{"formula": "SbSiTe₃", "sg": "No. 148", "case": "F-on-Te substitution (FTe)", "xc": "HSE06", "donor level (1+/0) above Ev [eV]": 0.64, "donor level (1+/0) below Ec [eV]": 0.29}
{"formula": "BiOBr monolayer/NbSe₂", "xc": "r2SCAN+rVV10 with HSE06 band edges", "remark": "this method failed a lab check: a barrier's change between two contacts, against spectra", "n-SBH [eV]": 0.777}
{"formula": "PaHoBa₂O₆", "sg": "No. 225", "xc": "r²SCAN", "remark": "4f levels left out", "formation enthalpy with spin-orbit coupling [eV atom⁻¹]": -3.645}
{"formula": "PuLiNS", "sg": "No. 166", "xc": "r²SCAN", "average QTAIM charge of Li [e]": 0.87, "average QTAIM charge of Pu [e]": 2.06, "average QTAIM charge of N [e]": -1.47, "average QTAIM charge of S [e]": -1.46}
{"formula": "aluminum vanadate", "sg": "No. 2", "case": "O interstitial (Oᵢ)", "xc": "r2SCAN with HSE06 band edges", "triple donor level (3+/2+) above Ev [eV]": 0.33, "double donor level (2+/1+) above Ev [eV]": 0.47}
{"formula": "IrFeZrSc", "sg": "No. 216", "case": "iridium-193 Mössbauer spectra", "xc": "r²SCAN", "quadrupole splitting ΔEQ of Ir [mm/s]": -0.39, "principal component of the electric field gradient at the iridium site [×10²¹ V/m²]": -2.50, "EFG asymmetry (Ir)": 0.00}
{"formula": "Cd₄TeSeS₂", "sg": "No. 121", "xc": "r2SCAN+rVV10 and r2SCAN", "polaron effective mass mp* (holes) [m_e]": 0.75}
{"formula": "Na3TmBi2S6", "sg": "C2/m", "xc": "HSE06", "remark": "4f levels left out", "bandgap calculated with spin–orbit coupling (SOC) [eV]": 2.10, "theoretical direct band gap with SOC [eV]": 2.30}
{"formula": "VCr3As4", "sg": "P2/m", "xc": "r2SCAN + SOC", "orbital moment per V atom for M ∥ [0.53 0 1] [Bohr magnetons]": -0.033}
{"formula": "TaPt2", "sg": "Cmcm", "case": "neutral Ta vacancy, Ta-rich", "xc": "r²SCAN", "remark": "ends as Pt on Ta's site beside a vacancy of Pt", "E_form [eV]": 3.94}
{"formula": "B2 IrY", "xc": "r²SCAN", "average spin moment per Ir atom including induced moments [Bohr magnetons]": 0.12}
{"formula": "antiperovskite SnFe₃C", "xc": "r2SCAN + SOC", "anisotropy constant K [MJ/m³]": -0.12, "anisotropy energy E_ani [meV per magnetic atom]": -0.016}